Calculated properties

1. CaCu2S2 (space group P-3m1), (11-20) surface, 3.8 Å film: EV93 valence band maximum below the vacuum level 3.50 eV